Computed values

- Hf2MnCo5B2 (#127): r²SCAN (remark: the magnetic order is undecided) magnetic moment 0.55 μ_B/atom
- MgGa2Se2S2 (#166): HSE06+D3 magnetic moment 0.00 μ_B/atom
- SrPtSi3 (I4mm): r²SCAN magnetic moment 0.00 μ_B/atom
- Hf4TaRu5 (#123): r²SCAN magnetic moment 0.00 μ_B/atom